| formula | case | functional | remark | result |
|---|---|---|---|---|
| the reaction (CH3)2NNH2* → N(CH3)2* + NH2* on Ru(0001) precovered with 1.9 (Cp) per nm² | 1.59 nm² cell | harmonic transition-state theory on optB88-vdW//rev-vdW-DF2 | the same calculation in rev-vdW-DF2 missed its lab check on clean surfaces' barriers; may be too fast, as any rise to the separated fragments isn't counted | log10 of the forward rate constant in s⁻¹ (200 °C) 10.3; log10 of the forward rate constant in s⁻¹ (300 °C) 10.8; log10 of the forward rate constant in s⁻¹ (400 °C) 11.1 |
| the reaction Al(C2H5)(Cp)* → Al(Cp)* + C2H5* on Al/Cu-terminated θ-CuAl2(101) | - | harmonic transition-state theory on r2SCAN+rVV10//rev-vdW-DF2 | the same calculation in rev-vdW-DF2 missed its lab check on barriers | log10 of the forward rate constant in s⁻¹ (200 °C) 6.5; log10 of the forward rate constant in s⁻¹ (300 °C) 7.5; log10 of the forward rate constant in s⁻¹ (400 °C) 8.2; log10 of the backward rate constant in s⁻¹ (300 °C, per site at unit coverages) 5.8 |
| the reaction Ir(EtCp)(chd)* + O* → Ir(EtCp)* + cyclo[CH(O)CHCH2CH2CHCH]* on Ir(111) precovered with 5.0 O per nm² | 1.61 nm² cell, chd: 1,3-cyclohexadiene | harmonic transition-state theory on RPBE//rev-vdW-DF2 | an adsorbed state may be short-lived; the barrier may be too high, as the path starts above the reactants' lowest state; a lower path, on which other bonds change too, may exist; the barrier may be too low, as DFT didn't follow the whole path; the path may rise further; only an estimate, as no saddle converged; may be too fast, as any rise to the separated fragments isn't counted | log10 of the forward rate constant in s⁻¹ (200 °C, per site at unit coverages) -19.5; log10 of the forward rate constant in s⁻¹ (300 °C, per site at unit coverages) -13.8; log10 of the forward rate constant in s⁻¹ (400 °C, per site at unit coverages) -9.8 |
| P(CH3)2* dissociating to PCH3* + CH3* on Al/Cu-terminated η2 CuAl(001) in the b < c < a axis convention | - | harmonic transition-state theory on rev-vdW-DF2 | this method missed its lab check on barriers | log10 of the forward rate constant in s⁻¹ (200 °C) -5.1; log10 of the forward rate constant in s⁻¹ (300 °C) -1.9; log10 of the forward rate constant in s⁻¹ (400 °C) 0.4; log10 of the backward rate constant in s⁻¹ (300 °C, per site at unit coverages) -4.7 |